Calculated properties

Formula & Symmetry & System & Theory & Remark & ²⁷Al isotropic hyperfine coupling constant [MHz] & ²⁷Al anisotropic hyperfine constant b (A∥ = a + 2b) [MHz] \\
\hline
α-Al2O3 & R-3c & Si on Al's site next to a vacancy of Al, charge -1, spin 1/2, about C1 symmetry, nucleus: Al with 6 O at 1.83 to 1.97 Å, 1.87 Å from the atom with the most spin & HSE06 & the isotropic part lacks core polarization & -24.1 & 1.26 \\